orthorhombic Ge7V3O20 in Cmmm by r2SCAN+U → energy of formation -2.08 eV per atom
trigonal SnGe6As in P-3m1 by r2SCAN+rVV10 → energy of formation 0.00 eV per atom